When the BiTl5Se4(010) surface (space group C2/m) (8.6 Å film) is calculated with GGA-PBEsol, the electron affinity is 3.6 eV. When IrRuTaSc (space group F-43m) is calculated with WC, the N(E) within ~0.4 eV of E_F is 0.843 states/eV per atom. When YLaN2 (space group P4/mmm) is calculated with PET-OMat-S (machine-learned potential), the mixing energy relative to LaN and YN in the Fm-3m structure is 81.21 meV atom⁻¹. We ran vdW-DF2 on the (100) surface of Ir3Pt (space group I4/mmm) (5.8 Å film) and found that its vacuum work function is 5.5 eV. When the Rh3Pu(111) surface (space group Pm-3m) (4.5 Å film) is calculated with GGA-PBEsol, the N(E) within ~0.2 eV of E_F is 4.049 states/eV per atom. When the Hf2CN4(11-20) surface (space group P-3m1) (8.8 Å film) is calculated with mTASK, the electron affinity is 1.5 eV. When a ruthenium substitutional on aluminum in chalcopyrite copper aluminum diselenide (1 in 10) is calculated with r2SCAN+D3(BJ)-ATM (remark: doubtful: it includes the strain energy of another functional's geometry), the substitution energy is 3.3 eV. We ran rVV10 on a 2D sheet of BiNiZr (space group Cmcm) (1 layer) and found that its vacuum work function is 4.3 eV. We ran r2SCAN meta-GGA on the InPd2Ti(10-10) surface (space group P6_3/mmc) (11.4 Å film) and found that its surface energy per unit area is 1.7 J/m2. When the AgAu4Nb(110) surface (space group P4/mmm) (4.1 Å film) is calculated with r2SCAN meta-GGA, the mean nearest-neighbor separation is 2.824 Å, the slab thickness d between the centres of the outermost atoms is 2.177 Å and the shortest interatomic contact is 2.724 Å. We ran r2SCAN+D3(BJ)-ATM on the neutral selenium self-interstitial in Cu2CaSb2O4Se2 (space group I4/mmm) (44-atom cell, from the pure elements) (remark: doubtful: it includes the strain energy of another functional's geometry) and found that its defect formation enthalpy ΔH_f is 1.6 eV. We ran DFT-LDA on neutral indium on the bismuth site in BiIn5 (space group R32) (24-atom cell) and found that its N(E) within ~0.4 eV of E_F is 0.484 states/eV per atom.